First-principles data

rock-salt lanthanum monoselenide by PW91 → N(E) within ~0.2 eV of EF 0.636 states/eV per atom, mean Fermi velocity ⟨vF⟩ 6.498 10⁵ m/s
Cs3NbAl2Si3 (P-62m) by PBEsol → N(E) within ~0.2 eV of EF 0.922 states/eV per atom
antifluorite magnesium plumbide by PBEsol (remark: doubtful) → N(E) within ~0.2 eV of EF 0.108 states/eV per atom
InGaSb₂ (R3̄m) by r2SCAN → N(E) within ~0.2 eV of EF 0.555 states/eV per atom, mean Fermi velocity ⟨vF⟩ 9.113 10⁵ m/s
Ti₂SSe₃ (P3m1) by r2SCAN → N(E) within ~0.2 eV of EF 0.217 states/eV per atom
SiSn (I4̄m2), at 6 GPa by LDA → N(E) within ~0.2 eV of EF 0.388 states/eV per atom, mean Fermi velocity ⟨vF⟩ 12.64 10⁵ m/s
SnSeTe (P3̄m1) by PBE+D3(BJ) → N(E) within ~0.2 eV of EF 0.461 states/eV per atom
Ru (Fm-3m) by PBEsol → N(E) within ~0.2 eV of EF 1.099 states/eV per atom, mean Fermi velocity ⟨vF⟩ 6.674 10⁵ m/s
Li₂NF (P6̄m2), at 15 GPa by PBEsol → N(E) within ~0.2 eV of EF 0.093 states/eV per atom
TaPtSe₄ (P2/m), at 6 GPa by optB88-vdW → N(E) within ~0.2 eV of EF 0.578 states/eV per atom
LuIn₃ (Pm3̄m) by PBEsol+SOC → N(E) within ~0.2 eV of EF 0.427 states/eV per atom
InAlNSb (R3m) by AM05 → N(E) within ~0.2 eV of EF 0.232 states/eV per atom